compound  symmetry  functional  mean nearest-neighbour (NN) distance of zirconium for a coordination number of 7 [Å]  mean nearest-neighbour (NN) distance of titanium for a coordination number of 7 [Å]
Se8TiZr3  Cm  DFT-PBEsol  2.738  2.659